Simulation summary

formula	space group	case	method	result
S	Pbam	+2% uniaxial strain along [001]	r²SCAN+rVV10	average DOS within approximately ±0.2 eV of the Fermi level 0.475 states/eV per atom; mean carrier speed at the Fermi energy 7.513 10⁵ m/s
Fe2Co3Pt3	P-4m2	-0.8% biaxial strain in the (001) plane	AM05	average DOS within approximately ±0.2 eV of the Fermi level 0.893 states/eV per atom; spin polarization ratio near the Fermi energy -42.00 %; largest atomic spin magnetic moment 2.908 μ_B; strain energy 1.539 meV per atom; direction-averaged in-plane stress σip (positive for tension) -2.502 GPa
TiHf2VSi4	Pmmm	-	DFT (PBE)	average DOS within approximately ±0.2 eV of the Fermi level 0.588 states/eV per atom
ThBiSe	P4/nmm	-	PBEsol+SOC	average DOS within approximately ±0.2 eV of the Fermi level 0.525 states/eV per atom
WC	No. 194	under an applied pressure of 10 GPa	DFT (r2SCAN)	average DOS within approximately ±0.2 eV of the Fermi level 0.263 states/eV per atom
CoAg	Pm-3m	-	DFT (r2SCAN)	average DOS within approximately ±0.2 eV of the Fermi level 1.149 states/eV per atom; mean carrier speed at the Fermi energy 3.438 10⁵ m/s; spin polarization ratio near the Fermi energy -75.39 %; largest atomic spin magnetic moment 2.047 μ_B
SnGe	F222	-	DFT (PBE)	average DOS within approximately ±0.2 eV of the Fermi level 0.477 states/eV per atom
LaZn2	No. 191	-	DFT (r2SCAN)	average DOS within approximately ±0.2 eV of the Fermi level 1.022 states/eV per atom; mean carrier speed at the Fermi energy 3.318 10⁵ m/s